- Sc3Rh2In3 in P-62m, No. 189: DFT (LDA) (remark: doubtful: it includes the strain energy of another functional's geometry) ΔEf -0.71 eV per atom
- BaSb2Ga2O7 in R32, No. 155: DFT (PBEsol) ΔEf -1.93 eV per atom
- IrBiS in P213, No. 198: hybrid DFT (HSE06) ΔEf -0.41 eV per atom
- SrCaAu2Ga2 in P-3m1, No. 164: PET-MAD-S 1.6 (machine-learned potential) ΔEf -0.73 eV per atom
- HfZrTiNi in I4/mmm, No. 139: PET-OMat-S (machine-learned potential) ΔEf -0.20 eV per atom
- Cu2Ni3Ge2 in R-3m, No. 166: hybrid DFT (HSE06) (remark: doubtful: it includes the strain energy of another functional's geometry) ΔEf -0.19 eV per atom
- HfTi3As2P2 in P3m1, No. 156: DFT (r2SCAN) ΔEf -1.27 eV per atom
- HfPo in P63/mmc, No. 194: DFT (PBEsol) ΔEf -0.19 eV per atom
- Hf5ZrP2As2 in Amm2, No. 38: DFT (r2SCAN) ΔEf -0.94 eV per atom
- KTiS2 in R3m: r2SCAN+D3(BJ) ΔEf -1.65 eV per atom
- HfRhAl in Pnma, No. 62: DFT (r2SCAN) ΔEf -0.92 eV per atom
- Sb3Te2 in R-3m: r2SCAN+SOC (remark: doubtful: it includes the strain energy of another functional's geometry) ΔEf -0.03 eV per atom
- Pd2Sn in P-62m, No. 189: r2SCAN+SOC (remark: doubtful: it includes the strain energy of another functional's geometry) ΔEf -0.52 eV per atom
- Pd8In in I4/mmm, No. 139: hybrid DFT (HSE06) (remark: doubtful: it includes the strain energy of another functional's geometry) ΔEf -0.31 eV per atom
- GaAl2B2P3N2 in Imm2: DFT (PBEsol) ΔEf -0.22 eV per atom
- Sr2Pb4TeSe5 in C2/m, No. 12: MACE-MPA-0 (machine-learned potential) ΔEf -1.03 eV per atom